Computed values

We ran r2SCAN-D4//ωB97X-D3(BJ) on the gas-phase dissociative electron attachment e⁻ + SiCl3(hmds) → SiCl2(hmds)⁻ + Cl (hmds: bis(trimethylsilyl)amido) (remark: not checked against measurements) and found that its thermochemical threshold energy at 0 K is 2.39 eV.
When C2H4 adsorbed on bare Cu2O(111) (coverage 0.81 per nm², intact) is calculated with rev-vdW-DF2//r2SCAN+rVV10, the adsorption energy (negative if bound) is -1.21 eV.
We ran r2SCAN molecular dynamics on the recoil ejection of Si from the surface of α-cristobalite SiO2(101) with 4.9 Si–H per nm² (kick along the outward normal to the Si atom, which has 4 Si-O bonds to the surface and lies 2.36 Å below the highest atom, 1.63 nm² cell at 0 K, one trajectory after a recoil of 30.41 eV, the departing fragment being the kicked atoms with any ligands that hung on them, less any that have broken away) and found that its rise of the departing fragment (at 37.11 fs) is 3.56 Å, its rise of the departing fragment (at 46.88 fs) is 4.03 Å, its rise of the departing fragment (at 60.88 fs) is 4.50 Å, its rise of the departing fragment (at 97.14 fs) is 5.02 Å and its rise of the departing fragment (at 127.14 fs) is 5.51 Å.
When substitutional Ge on the Hf site (GeHf) in zircon-type HfSiO4 (overall spin moment 0 μB when the defect charge is 0, 1 μB when it is -1) is calculated with hybrid DFT (HSE06) (remark: one charge is never the lowest (negative U)), the transition level above valence band (0/-1) is 4.05 eV and the transition level below conduction band (0/-1) is 3.20 eV.
We ran r2SCAN on HSE06 geometries on the Sb–Zn complex (SbSn–ZnSn) in cassiterite (SnO2) (charge 0, spin 1/2, about Cs symmetry, nucleus: Sn with 6 O at 2.00 to 2.13 Å, 2.13 Å from the atom with the most spin) and found that its net spin on the atom (in its Voronoi cell) is -0.007 electrons.
We ran r2SCAN-D4/SMD//B3LYP-D4 on H3PO4 attack on a Si(OH)3-OSi(OH)3 cluster representing SiO2 with Si–O bond rupture in aqueous medium (explicit solvation by 4 further H2O, 1 mol dm⁻³ etchant, by an associative mechanism) (remark: this method missed its lab check) and found that its Gibbs energy of the reactant complex relative to the separated reactants (25 °C) is -3.4 kJ/mol, its Gibbs energy of the first transition state relative to the separated reactants (Si-O forms and H transfer, 25 °C) is 48.5 kJ/mol, its Gibbs energy of the intermediate relative to the separated reactants (adduct, 25 °C) is 25.5 kJ/mol, its Gibbs energy of the second transition state relative to the separated reactants (Si-O breaks and 4 H transfers, 25 °C) is 57.0 kJ/mol and its Gibbs energy of the product complex relative to the separated reactants (25 °C) is 2.7 kJ/mol.
When gaseous MnI(CO)3 (name: tricarbonyliodomanganese) is calculated with G0W0@ωB97X-D3(BJ)//ωB97X-D3(BJ) (remark: not checked against measurements; a ground state's spin is unsure), the binding energy of occupied level 7 (counted from the highest, with levels of like energy grouped) is 16.7 eV, the binding energy of occupied level 8 (counted from the highest, with levels of like energy grouped) is 17.2 eV, the binding energy of occupied level 9 (counted from the highest, with levels of like energy grouped) is 19.4 eV, the binding energy of occupied level 10 (counted from the highest, with levels of like energy grouped) is 19.9 eV, the binding energy of occupied level 11 (counted from the highest, with levels of like energy grouped) is 20.6 eV and the binding energy of occupied level 12 (counted from the highest, with levels of like energy grouped) is 35.4 eV.
When V_O near the a-Y2O3/a-SiO2 interface (a-Y2O3 side, 1.7 Å from interface 1, site with 4 Y nearest neighbors) is calculated with HISS (remark: one site in one model; a metastable level in HSE06; the same calculation in HSE06 missed its lab check), the transition level above valence band of amorphous Y2O3 (+1/0) is 4.47 eV.
We ran HSE06//r2SCAN+rVV10 on the reaction Cl(g) → Cl(surface) on initially bare diamond(100), with symmetric dimers (2×1), after adsorbing 19.8 Cl per nm² (1.01 nm² cell) (remark: r2SCAN+rVV10 missed its lab check on metals; a rebuilt layer, which a real surface needn't reach; r2SCAN+rVV10's magnetism here may be an artefact) and found that its mean reaction energy (from zero up to this coverage) is -1.75 eV.
We ran PBEsol + harmonic transition-state theory on rescaled r2SCAN geometries and vibrations on B migration by the interstitial mechanism in ScAl in Pm-3m (under 1 bar each of B2H6 and H2, as if the solution stayed dilute and no compound formed) (remark: not checked against measurements; the whole cell distorts at a saddle, so it may depend much on the cell's size; beyond the dilute limit, so only a formal value) and found that its log10 of the permeability in atoms/(m s) (800 °C) is 20.1.
We ran r2SCAN on HSE06 geometries on substitutional Cr on the La site (CrLa) in hexagonal La2O3 in P-3m1, trigonal (charge +1, spin 1, about C3v symmetry, nucleus: O with 1 Cr at 1.77 Å and 3 La at 2.62 to 2.69 Å, 1.77 Å from the atom with the most spin, mean of 3 alike) (remark: in a test radical the isotropic part was over 25% off the all-electron value) and found that its isotropic ¹⁷O hyperfine coupling a is -0.62 MHz and its axial ¹⁷O hyperfine coupling b (A∥ = a + 2b) is -6.15 MHz.
We ran optB88-vdW on rev-vdW-DF2 geometries on an ordered monolayer of the phosphonic acid C4H11O3P (R-PO(OH)2 → RPO3H* + ½ H2, R = butyl) on clean NiAl(110) surface (remark: this kind of calculation missed its lab check) and found that its packing density with the lowest energy per molecule (out of 3.46 and 4.33) is 4.33 molecules/nm².
When the reaction O-H* + O-Ta(NMe2)4* → (O)2Ta(NMe2)3* + HNMe2 (later ligand exchange; following O-H* + Ta(NMe2)5 → O-Ta(NMe2)4* + HNMe2; the grafted Ta is bonded to one O of the surface) on Si(100)-(2×1), with one OH and one H on each dimer, and every OH on the same side of the row (1.18 nm² cell) is calculated with r2SCAN+rVV10 (remark: may be largely strain), the zero-point correction to the reaction energy (to the separated products) is -0.02 eV.
When the reaction O-H* + Ti(OiPr)4 → O-Ti(OiPr)3* + iPrOH (first ligand exchange) on hydroxylated (111) surface of bixbyite-type In2O3, bearing 3.4 bridging OH groups per square nanometre (1.78 nm² supercell) is calculated with HSE06-D3(BJ)//r2SCAN+rVV10 (remark: r2SCAN+rVV10 missed its lab check on barriers; a more strongly bound state lies off this path), the activation barrier (from the adsorbed state) is 0.41 eV.
When substitutional P on the Mg site (PMg) in ZnMgSe2 in P-4m2, tetragonal (alloy with an ordered atomic arrangement) is calculated with r2SCAN+rVV10 with HSE06 band edges (remark: an unsure finite-size correction; a charge may not be stable; the host's gap may be too narrow), the transition level above valence band (+3/+2) is 0.43 eV and the transition level below conduction band (+3/+2) is 2.51 eV.
When the reaction Ge-Se + H2O → Ge-OH + H-Se of one molecule with one Ge-Se bond in a-GeSe2 (one site chosen for a low-lying TS, d(Ge–Se) = 2.41 Å, ∠Ge–Se–Ge = 108°, 4 Se on the attacked Ge, 2 Ge on the leaving Se) is calculated with r2SCAN on r2SCAN+rVV10 geometries (remark: not checked against measurements; a learned potential made the glass), the energy of the molecule beside the bond before it reacts (relative to the free gas and the empty glass) is -0.26 eV.
We ran PBEsol on HSE06 geometries on C on O's site next to Fe on Ga's site in β-Ga2O3 in C2/m (charge +1, spin 2, on the Ga site with 6 O at a mean 2.00 Å and the O site with 3 Ga at a mean 1.87 Å, about Cs symmetry, nucleus: Fe with 5 O at 1.93 to 2.10 Å and 1 C at 2.09 Å, part of the defect and with the most spin) (remark: may be spin-contaminated) and found that its net spin on the atom (in its Voronoi cell) is 3.490 electrons.
When the first-order saddle point on the gas-phase protolysis pathway from RuOF3I + HI to RuOF2I2 + HF (on the singlet surface) is calculated with ωB97X-D3(BJ), the Ru-F distance (breaking bond) is 1.98 Å, the Ru-F Mayer bond order (breaking bond) is 0.57, the H-I distance (breaking bond) is 1.70 Å, the H-I Mayer bond order (breaking bond) is 0.76, the Ru-I distance (forming bond) is 2.87 Å and the Ru-I Mayer bond order (forming bond) is 0.57.
We ran DD-PBE0 on HSE06 geometries on the W–O complex (W_Hf–O_i) in baddeleyite-type HfO2 (charge -1, spin 1/2, about C1 symmetry, nucleus: Hf with 7 O at 2.03 to 2.32 Å, 3.4 Å from the atom with the most spin, mean of 2 alike) (remark: hardly checked against measurements for such a metal; the isotropic part lacks core polarization) and found that its isotropic ¹⁷⁷Hf hyperfine coupling a is 11.0 MHz and its axial ¹⁷⁷Hf hyperfine coupling b (A∥ = a + 2b) is 0.50 MHz.
When Nb solute at the Σ3 (112)[1-10] STGB in fcc Ir (area per solute atom of 0.72 nm²) is calculated with DFT (r2SCAN) (remark: only its sign was checked against measurements), the Rice-Wang change in the work of separation per solute atom (negative if embrittling) (solute left where the cleavage finds it) is -0.02 eV and the change in the work of separation per area (solute left where the cleavage finds it) is 0.00 J/m².
We ran hybrid DFT (HSE06) on the Hf–Si complex (HfAl–SiAl) in theta-Al2O3 in C2/m, monoclinic (global-minimum configuration found for each charge state) (remark: the supercell may bias an open shell's anisotropy; not checked against measurements) and found that its change in formation energy at a hydrostatic volume change of -1.5% (charge -1, Fermi level at the valence band top) is 265 meV, its change in formation energy at a hydrostatic volume change of +1.5% (charge -1, Fermi level at the valence band top) is -262 meV, its change in formation energy at -2% biaxial strain in the (001) plane (charge -1, Fermi level at the valence band top) is 288 meV, its change in formation energy at +2% biaxial strain in the (001) plane (charge -1, Fermi level at the valence band top) is -240 meV, its change in formation energy at -1% strain under uniaxial stress along [100] (charge -1, Fermi level at the valence band top) is -19 meV and its change in formation energy at +1% strain under uniaxial stress along [100] (charge -1, Fermi level at the valence band top) is 25 meV.
We ran r2SCAN-D4//ωB97X-D3(BJ) on the gas-phase ion-pair formation e⁻ + NbCl5(NCMe) → NbCl5⁻ + MeCN⁺ + e⁻ (NCMe: acetonitrile) (remark: not checked against measurements) and found that its thermochemical threshold energy at 0 K is 9.46 eV.
When a rutile TiO2 supercell (16 formula units) containing 1 interstitial H plus 1 Nd substituting for Ti (most stable configuration found, cell and ions fully relaxed, P1 symmetry, ideal rutile axes (a ≤ b)) is calculated with r2SCAN+rVV10 (remark: not checked against measurements; the rutile cell is partly reconstructed; the rutile cell can't hold a distortion that may lower it), the lattice constant a is 4.590 Å, the lattice constant b is 4.665 Å, the lattice constant c is 3.009 Å, the volume per formula unit is 32.22 Å³ and the largest deviation of a cell angle from 90° is 1.0 degrees.
We ran r2SCAN+rVV10 on anatase TiO2 with 1 In for Ti and 1 interstitial H in 16 formula units (lowest arrangement found, stress-free, space group Pm) (remark: not checked against measurements) and found that its mean bond length of Ti is 1.946 Å, its shortest bond of Ti is 1.820 Å, its effective coordination number of Ti is 5.9, its largest displacement of Ti from its ideal site is 0.15 Å, its mean bond length of In is 2.102 Å and its shortest bond of In is 2.043 Å.